With DFT-r2SCAN, we obtain for MgHf2Pd2 (#127) (remark: metallic, and in good metals electrons carry most of the heat) a bulk over shear modulus of 3.01, a longitudinal sound speed of 4.25 km/s, a transverse sound speed of 2.04 km/s, a mean sound speed of 2.29 km/s, a Debye temperature of 256 K and a minimum lattice thermal conductivity of 0.65 W/(m K).

With DFT-r2SCAN, we obtain for Ca2YPt2 (P4/mbm) (remark: metallic, and in good metals electrons carry most of the heat) a bulk over shear modulus of 2.45, a longitudinal sound speed of 3.76 km/s, a transverse sound speed of 1.93 km/s, a mean sound speed of 2.16 km/s, a Debye temperature of 222 K and a minimum lattice thermal conductivity of 0.51 W/(m K).